MACE-MPA-0 (machine-learned potential) gives RbInSnBr6 (P312) an energy of formation of -1.2 eV per atom.

r2SCAN predicts that In4Ga2As3Sb3 (P3m1) (uniaxially strained by +1% along [1-100]) has an energy relative to the unstrained cell of 0.653 meV/atom and a uniaxial stress, positive in tension of 0.695 GPa.

r2SCANh gives Nb2FePtSn2 (I-42d) (biaxially strained by -3% in the (100) plane) a volume of 18 Å³ per atom.

PET-OMat-S (machine-learned potential) predicts that LaCuZn2Al (Imm2) has a bulk modulus of 71 GPa.

vdW-DF2 predicts that V2Ir3Sn (P4/mmm) has a volume of 17 Å³ per atom.

SevenNet-0 (machine-learned potential) gives Ga4PNSb2 (Pmm2) (remark: doubtful: it relaxed to a cell whose proportions differ from the given one's by over 8%) a volume of 23 Å³ per atom.

PBEsol predicts that In4Al2As3P3 (P3m1) has an energy of formation of -0.3 eV per atom.

rVV10 predicts that ZrVS3Se (P3m1) has a lowest optical phonon at the zone centre (negative if imaginary) of 30.68 cm⁻¹.